noncrystalline SiO₂ surface with 4.1 OH per 100 Å², etch step (*O)3SiF + Cl2(g) → (*O)2SiClF + *OCl (Cl2 breaking the Si-O back bond), cleavage of the 1.63 Å bond of the Si initially coordinated by F at 1.58 Å and O at 1.60, 1.61 and 1.63 Å, cell area 1.45 nm²
functional: HSE06-D3(BJ)//r2SCAN+rVV10 with a ωB97M-V cluster correction
remark: r2SCAN+rVV10 missed its lab check on barriers; a lower path may exist; one patch of a glass that a learned potential made; one site of one small amorphous model; the reference surface relaxed to a lower form; the surface is metastable, as it has a lower form
activation barrier (from the adsorbed state): 3.83 eV
transition-state energy (relative to the separated reactants): 3.38 eV
reverse barrier: 2.72 eV
overall barrier (largest rise from any state to a later one): 3.83 eV

Si(100)-(2×1):OH,H (1 OH + 1 H per dimer, all OH on one side of the row), reaction O-H* + SiH2Cl2 → O-SiH2Cl* + HCl (first ligand exchange), computational cell spanning 1.18 nm^2
functional: HSE06-D3(BJ)//r2SCAN+rVV10 with a CCSD(T) cluster correction
remark: r2SCAN+rVV10 missed its lab check on barriers
activation barrier (from the adsorbed state): 0.55 eV
transition-state energy (relative to the separated reactants): 0.01 eV
reverse barrier (from the adsorbed products): 0.77 eV
overall barrier (largest rise from any state to a later one, desorption included): 0.55 eV